When an O atom (bonded to 3 In and 1 Zn; 3.31 Å from the defect) at interstitial H (charge -1; as H on metal; nearest metals Zn at 1.7 Å, Zn at 1.7 Å, Zn at 1.8 Å, Zn at 2.8 Å and In at 3.2 Å) in amorphous In-Zn oxide (In:Zn = 1:2) is calculated with LAK on r2SCAN geometries (remark: such values missed their lab check; a learned potential made the glass; it may ionize in a larger cell; usually not the lowest form at this charge), the C_Q(¹⁷O) is 2.03 MHz.